formula, case, method, remark, result
amorphous HfO2 with 6.7 OH per nm², "tris(acetylacetonato)ruthenium adsorbed, 2.39 nm² cell", r2SCAN+rVV10, one patch of a glass that a learned potential made, shortest distance from the molecule's O to the surface's H 1.68 Å; net charge of the adsorbed molecule by Bader charge analysis 0.03 e
bare TiN(100), "reaction [C4H9S]* + TiCl4 → Cl* + [C4H9S]TiCl3* at a full inhibitor layer of butanethiol (bound by BuSH → C4H9S* + ½ H2; 5.6 per nm²), 1.78 nm² cell, gas at 10 Pa", transition-state theory on r2SCAN+rVV10, "not checked against measurements; a higher saddle may lie on the way; from a constrained structure, not a true saddle; the reference layer relaxed to a lower form; the top may be a constrained point on the way into the layer; the top of the way in, as none of the reaction's own was located; with estimated vibrations", "log10 of the prefactor of the reaction from the adsorbed state in s⁻¹ at 250 °C 11.1; log10 of the surface reaction rate constant relative to the adsorbed state, k in s⁻¹, T = 250 °C -14.9"
bare Cu(111) surface, "reaction Ru(tmm)(CO)3 → Ru(tmm)(CO)2* + CO* (Ru(tmm)(CO)3 = tricarbonyl(trimethylenemethane)ruthenium) at a full inhibitor layer of butyl(dimethylamino)dimethylsilane (bound by SiMe2(nBu)(NMe2) → SiC8H20N* + ½ H2; 1.3 per nm²), less one molecule per cell,, 1.48 nm² supercell", rev-vdW-DF2//r2SCAN+rVV10, not checked against measurements, "ΔE‡ relative to the separated reactants -0.10 eV; activation energy from the adsorbed state 0.48 eV; ΔE_TS = E_TS(with inhibitor) − E_TS(without inhibitor), best site on each surface -0.05 eV; reaction energy with the products still adsorbed, referenced to the separated reactants -1.05 eV"
"dried amorphous SiO2, with strained, exposed Si and 1.4 free OH per nm²", "reaction O-H* + Mo(PhEt)2 → O-Mo(PhEt)(PhEt·H)* (Mo(PhEt)2 = bis(ethylbenzene)molybdenum), 1.45 nm² cell", rev-vdW-DF2//r2SCAN+rVV10, r2SCAN+rVV10 missed its lab check on barriers; a lower path may exist; one patch of a glass that a learned potential made; the slab has a lower form, activation energy from the adsorbed state 1.59 eV; ΔE‡ relative to the separated reactants 0.62 eV
bare Ru(0001) surface, "reaction Ru(tmm)(CO)3 → C7H5O3Ru* + H* (by C-H scission; Ru(tmm)(CO)3 = tricarbonyl(trimethylenemethane)ruthenium) at a full inhibitor layer of pinacolborane (bound by HBpin → BC6H12O2* + ½ H2; 2.5 per nm²), 1.57 nm² slab cell, gas phase at 10 Pa", transition-state theory on r2SCAN+rVV10, "not checked against measurements; from a constrained structure, not a true saddle; the inhibitors move aside, over an unknown barrier; the top may be a constrained point on the way into the layer; with estimated vibrations", "Arrhenius activation energy for reaction from the adsorbed state (250 °C) 1.65 eV; log10 of the prefactor of the reaction from the adsorbed state in s⁻¹ at 250 °C 12.1; log10 of the surface reaction rate constant relative to the adsorbed state, k in s⁻¹, T = 250 °C -3.9; log10 of the backward rate constant (s⁻¹) at 250 °C 1.7; log10 of the reactive sticking coefficient at 250 °C -17.7"
bare W(110) surface, "reaction Si(OH)(OtBu)3 → Si(OtBu)3* + OH* (Si(OH)(OtBu)3 = tris(tert-butoxy)(hydroxy)silane) at a full inhibitor layer of aniline (bound by aniline → C6H6N* + ½ H2; 2.7 per nm²), 1.48 nm² supercell", r2SCAN+rVV10, "not checked against measurements; from a constrained structure, not a true saddle", "ΔE‡ relative to the separated reactants 0.63 eV; activation energy from the adsorbed state 1.76 eV; ΔE_TS = E_TS(with inhibitor) − E_TS(without inhibitor), best site on each surface 2.60 eV"